{"compound": "Ag3Cu", "space_group": "P4/mmm", "system": "(110) surface, 6.0 Å film", "method": "HSE03", "remark": "doubtful: it includes the strain energy of another functional's geometry", "surface formation energy [J/m²]": 0.92}
{"compound": "Co6BSn2 (111) surface", "space_group": "No. 225", "system": "slab thickness = 4.3 Å", "method": "r²SCAN", "E_vac − EF [eV]": 4.52}
{"compound": "Hf5ScN6", "space_group": "No. 12", "system": "substitutional C on the N site (site 1 of 2), 1 in every 18 substituted", "method": "PET-MAD-S 1.6 (machine-learned potential)", "substitution energy [eV]": 1.39}
{"compound": "ZnCd2O3", "space_group": "No. 44", "system": "substitutional Ga on the Cd site, 1 in every 10 substituted", "method": "r2SCAN+SOC", "substitution energy [eV]": -2.09}
{"compound": "Pt2Ta (001) surface", "space_group": "No. 62", "system": "slab thickness = 8.5 Å", "method": "r2SCAN+D3(BJ)", "mean density of states in a window of roughly ±0.2 eV centred on EF [states/eV per atom]": 0.462}
{"compound": "Zr3IrN", "space_group": "Cmcm", "system": "neutral B interstitial, 30-atom cell, from the pure elements", "method": "PET-OMAD-S (machine-learned potential)", "E_f [eV]": 0.13}
{"compound": "InPt2Np2 (100) surface", "space_group": "No. 127", "system": "slab thickness = 7.6 Å", "method": "vdW-DF2", "remark": "not the ground state", "net spin moment [Bohr magnetons per atom]": 1.59}
{"compound": "SnGa2MgAs4", "space_group": "No. 121", "system": "substitutional Ge on the Ga site, 1 in every 8 substituted", "method": "PET-OMat-S (machine-learned potential)", "substitution energy [eV]": 0.86}